Computed values

Crystal & Case & Method & Remark & S 2p3/2 binding-energy shift excluding final-state relaxation, relative to S coordinated to 6 F in gaseous SF6 [eV] \\
\hline
H/Si0.5Ge0.5(100)-(2×1) with two H per dimer, one on each atom & S atom (in F4S, which has no bond to the surface; bonded to 4 F) of reacted SF6 (split into F4S (with no bond to the surface) and 2 × F (on Si)), adsorption density 0.82 nm⁻² & r2SCAN ΔSCF on r2SCAN+rVV10 geometries & not checked against measurements; one random arrangement of the alloy; other products may be lower & -3.32 \\